Simulation summary

Compound & Symmetry & System & Method & Filled surface states above valence top [eV] & Tensile surface stress averaged over directions [N/m] \\
\hline
orthorhombic potassium perbromate (KBrO$_{4}$) & Pnma & (1 0 0) surface, O-terminated, with K beneath & DFT-r2SCAN & 0.17 & 0.2 \\